{"formula": "α-cristobalite SiO2(101) with 4.9 single silanols per nm²", "case": "reaction O-H* + SiH3Me → O-SiH2Me* + H2 (first ligand exchange), 1.63 nm² cell", "xc": "transition-state theory on HSE06-D3(BJ)//r²SCAN+rVV10 with a ωB97M-V cluster correction", "remark": "r2SCAN+rVV10 missed its lab check on barriers", "decadic logarithm of the unimolecular rate constant (s⁻¹) for reaction of the adsorbed complex at 300 °C": -3.5, "decadic logarithm of the unimolecular rate constant (s⁻¹) for reaction of the adsorbed complex at 400 °C": -1.3}